First-principles data

- TaNb6 intermetallic (space group I4/mmm): r2SCAN electronic density of states N(E_F) with SO coupling 1.36 per eV per atom, SOC-corrected cohesive energy 6.52 eV/atom
- CuPtAsS2 (space group Cmc21): HSE06 calculated bandgap energy 0.43 eV
- In2TeSe2 (space group C2/m): r2SCAN+rVV10 hole DOS effective mass 1.1 mₑ, valence-band effective DOS at 300 K 2.9e+19 cm⁻³, energy separation ΔE to the next valence band 0.43 eV
- Fe3Am(BO3)4 (space group C2): r2SCAN+U number of 2p electrons per boron atom in filled states 1.0, boron 2p band centre (filled states only, valence band top at zero) -5.93 eV, number of 2p electrons per oxygen atom in filled states 5.0, oxygen 2p band centre (filled states only, valence band top at zero) -4.32 eV
- yttrium gold antimonide (Y3Au3Sb4) (space group I-43d): r2SCAN number of 4d electrons per yttrium atom in filled states 2.1, yttrium 4d band centre (filled states only, valence band top at zero) -2.56 eV, number of 5d electrons per gold atom in filled states 9.6, gold 5d band centre (filled states only, valence band top at zero) -5.22 eV, number of 5s electrons per antimony atom in filled states 1.6, antimony 5s band centre (filled states only, valence band top at zero) -9.22 eV
- Ni2Rh6Pd intermetallic (space group C2/m): r2SCAN nearest-neighbour Rh–Rh distance 2.57 Å, Ni–Rh nearest-neighbor distance 2.60 Å, Ni–Pd nearest-neighbor distance 2.67 Å
- C6H8CoO4 (space group P2/c): r2SCAN+rVV10 magnetization M 0.00 Bohr magnetons per atom
- sodium titanium vanadium fluoride (NaTiVF6) (space group C2/c): HSE06 calculated min. direct gap 3.34 eV
- La2MgZn3In4 intermetallic (space group P-4m2): r2SCAN volume per atom 23.6 Å^3/atom
- lithium manganese iodide (Li2MnI4) (space group I-42m): r2SCAN+U+rVV10 ΔE_f -1.09 eV/atom
- C14H12N4PbS2 (space group Pc): r2SCAN+rVV10 C–H nearest-neighbor distance 1.08 Å, C–N nearest-neighbor distance 1.18 Å, nearest-neighbour C–C distance 1.38 Å, C–S nearest-neighbor distance 1.62 Å, Pb–N nearest-neighbor distance 2.38 Å
- strontium zinc tantalum oxide (Sr2ZnTaO6) (space group C2/m): HSE06 calculated bandgap energy 0.00 eV
- TaNiSi (space group Pnma): r2SCAN mean ε2 over 800–2500 nm (interband only, no Drude term) 29
- rubidium lead neptunium sulfide (Rb2PbNpS4) (space group P2/m): r2SCAN+rVV10 calculated bandgap energy 1.01 eV
- Co3Se4O10Cl2 (space group C2/m): r2SCAN+U V_zz at the Se nucleus -37.5 ×10²¹ V/m², EFG asymmetry parameter η at the Se site 0.45, V_zz at the Cl nucleus 1.27 ×10²¹ V/m², EFG asymmetry parameter η at the Cl site 0.69, Cl NQCC (absolute value) 2.51 MHz, highest ν_NQR(Cl) 1.35 MHz
- La8P3Se4F (space group R-3m): r2SCAN+rVV10 CIELAB lightness 43, redness (a*) -2, CIELAB b* (+ yellow, − blue) -20, metric chroma C*_ab 20
- HfNbMo intermetallic (space group I4mm): r2SCAN Nb NQCC (absolute value) 26.1 MHz, highest ν_NQR(Nb) 4.35 MHz, V_zz at the Mo nucleus 2.85 ×10²¹ V/m², EFG asymmetry parameter η at the Mo site 0.00, Mo NQCC (absolute value) 1.52 MHz, highest ν_NQR(Mo) 0.455 MHz
- silver iridium fluoride (Ag3IrF7) (space group Cm): r2SCAN Ir–F nearest-neighbor distance 1.92 Å, Ag–F nearest-neighbor distance 2.20 Å
- Bi3Mg2Sb3O14 (space group R-3m): r2SCAN shifted to the HSE06 gap photon energy hν at the 1 per micron onset of direct absorption 4.62 eV, calculated absorption onset energy minus bandgap 0.58 eV, photon energy hν at the 10 per micron onset of direct absorption 4.82 eV, α_dir(589 nm) 0.00 per μm, photovoltaic efficiency limit of a 0.5 μm film from direct optical transitions 0.0 %
- SrAuIn2 (space group Cmcm): r2SCAN average Bader volume per Sr atom 19.8 Å³, average Bader volume per Au atom 29.0 Å³, average Bader volume per In atom 26.6 Å³
- yttrium iridium germanide (Y4IrGe8) (space group Pmm2): r2SCAN Ir–Ge nearest-neighbor distance 2.41 Å, nearest-neighbour Ge–Ge distance 2.54 Å, Y–Ge nearest-neighbor distance 2.94 Å
- silver bismuth selenide (Ag5BiSe5) (space group C2/m): r2SCAN average QTAIM charge of Ag 0.37 e, average QTAIM charge of Bi 1.16 e, average QTAIM charge of Se -0.61 e
- Hf3Ni2Ru intermetallic (space group P4/mmm): r2SCAN resistivity–mean free path product along the worst axis 14.5 ×10⁻¹⁶ Ω m²
- K4U3Si4O17 (space group C2/m): r2SCAN+U largest magnetic moment from the spin density integrated over an atomic sphere 1.65 Bohr magnetons